Computed values

4H-indium antimonide, (11-20) facet
functional: r2SCAN
surface energy: 0.4 J/m2